DFT results

## amorphous Si56Ti21Ca13B10 oxide
r2SCAN+rVV10 results
remark: a learned potential made the glass; this method failed its lab check; its conductivities tend to be low
thermal conductivity at 100 K from Allen-Feldman theory: 0.418 W/m-K
thermal conductivity at 150 K from Allen-Feldman theory: 0.568 W/m-K
thermal conductivity at 200 K from Allen-Feldman theory: 0.670 W/m-K
thermal conductivity at 250 K from Allen-Feldman theory: 0.744 W/m-K
thermal conductivity at 400 K from Allen-Feldman theory: 0.874 W/m-K
thermal conductivity at 500 K from Allen-Feldman theory: 0.921 W/m-K